Computed values

According to PBEsol ΔSCF on r2SCAN geometries, C_i-H_i in 4H-silicon carbide (4H polytype, charge -1, on the C site with 4 Si at 1.88 to 1.90 Å, atom: C with 1 C at 1.47 Å and 3 Si at 1.76 to 1.94 Å, bonded to the defect's own C) (remark: such values missed their lab check) has a C 1s core-level shift relative to the same site in the perfect crystal of -1.33 eV and a C 1s core-level binding energy shift relative to the average over C sites in the perfect crystal of -1.36 eV.
According to a collision-limit estimate on r2SCAN-D4//PBE0-D3(BJ), the gas-phase reaction SnCl3Br → SnCl3 + Br (remark: not checked against measurements) has an upper limit of log10 k∞ (k∞ in s⁻¹) at 200 °C of -14.8, an upper limit of log10 k∞ (k∞ in s⁻¹) at 300 °C of -9.3 and an upper limit of log10 k∞ (k∞ in s⁻¹) at 400 °C of -5.4.
At the r2SCAN+rVV10//rev-vdW-DF2 level, the reaction Ti(CH3CH(CH3)O)2(NH2)* → Ti(CH3CH(CH3)O)(NH2)* + CH3CH(CH3)O* on N/Ti-terminated TiN(100) (remark: the same calculation in rev-vdW-DF2 missed its lab check) shows an E_a from the adsorbed reactant of 1.46 eV.
At the r2SCAN level, F on O's site in amorphous In-Ga-Zn oxide (In:Ga:Zn = 3:1:2) (at an O site originally bonded to Ga at 1.90 Å, In at 2.04 Å, In at 2.20 Å, Fermi level at the conduction band minimum, against ½F2 and ½O2) (remark: a learned potential made the glass; not checked against measurements; one site in one model; in a larger cell the conduction band may take its electrons) shows an E_form, charge state -1 of 0.54 eV.